[DFT-PBEsol] Al1 Ru1 [Pm-3m, cubic], atomic Cl_ads on the (110) face, unreconstructed, with the step along [1-11], on the vicinal (5 4 -1) surface with terraces 10.9 Å wide, one Cl per 10.3 Å of step, with Cl in the terrace's middle, bonded to 1 Al of the terrace (remark: not checked against measurements; on a coarse k-mesh; may be a saddle): energy above the most favorable binding site at the terrace center = 0.79 eV